With r2SCAN+rVV10, we obtain for Fr3 Sb1 (P6_3/mmc, hexagonal) a real permittivity ε′ at 633 nm of 7.2 and an absorptive part ε2 of the complex permittivity for 633 nm light of 5.3. With r2SCAN, we obtain for In1 O2 Sc3 (Pmmn, orthorhombic) a real permittivity ε′ at 633 nm of 7.6 and an absorptive part ε2 of the complex permittivity for 633 nm light of 17. With r2SCAN, we obtain for Ag6 Al4 Ba1 (P-6m2, hexagonal) a real permittivity ε′ at 633 nm of -12 and an absorptive part ε2 of the complex permittivity for 633 nm light of 13. Calculations on La2 Pd1 Sn2 (C2/m, monoclinic) with r2SCAN yield a real permittivity ε′ at 633 nm of 4.6 and an absorptive part ε2 of the complex permittivity for 633 nm light of 15. With r2SCAN, we obtain for Sr1 Zn11 (I4_1/amd, tetragonal) a real permittivity ε′ at 633 nm of -18 and an absorptive part ε2 of the complex permittivity for 633 nm light of 48. With r2SCAN, we obtain for TiGa2 (I41/amd) a real permittivity ε′ at 633 nm of 4.5 and an absorptive part ε2 of the complex permittivity for 633 nm light of 23. With r2SCAN, we obtain for Mg1 Sn2 Sr2 (C2/m, monoclinic) a real permittivity ε′ at 633 nm of 13 and an absorptive part ε2 of the complex permittivity for 633 nm light of 19. Calculations on Hf4N3 (I4/mmm) with r2SCAN yield a real permittivity ε′ at 633 nm of -6.6 and an absorptive part ε2 of the complex permittivity for 633 nm light of 15. Calculations on wurtzite mercury sulfide (P6_3mc, hexagonal) with r2SCAN+rVV10 yield a real permittivity ε′ at 633 nm of 7.8 and an absorptive part ε2 of the complex permittivity for 633 nm light of 2.8. Calculations on Al3 Sn1 Y2 (Pmm2, orthorhombic) with r2SCAN yield a real permittivity ε′ at 633 nm of -0.76 and an absorptive part ε2 of the complex permittivity for 633 nm light of 26. Calculations on Ga2 Mg1 Pt4 Zn1 (R-3m, rhombohedral) with r2SCAN yield a real permittivity ε′ at 633 nm of -7.0 and an absorptive part ε2 of the complex permittivity for 633 nm light of 8.1. With r2SCAN+rVV10, we obtain for YSe3 (Cmcm) a real permittivity ε′ at 633 nm of -7.3 and an absorptive part ε2 of the complex permittivity for 633 nm light of 2.1. With r2SCAN, we obtain for Cu11 Zn1 (P2/m, monoclinic) a real permittivity ε′ at 633 nm of -11 and an absorptive part ε2 of the complex permittivity for 633 nm light of 6.7. With r2SCAN, we obtain for Au6 Pd2 Sn1 (P4_2/mnm, tetragonal) a real permittivity ε′ at 633 nm of -8.7 and an absorptive part ε2 of the complex permittivity for 633 nm light of 11. With r2SCAN, we obtain for Pt4 Ta1 Zr1 (C2/m, monoclinic) a real permittivity ε′ at 633 nm of 15 and an absorptive part ε2 of the complex permittivity for 633 nm light of 13. Calculations on Fe1 Mo2 Ni3 (P6_3/mmc, hexagonal) with r2SCAN yield a real permittivity ε′ at 633 nm of -4.4 and an absorptive part ε2 of the complex permittivity for 633 nm light of 38.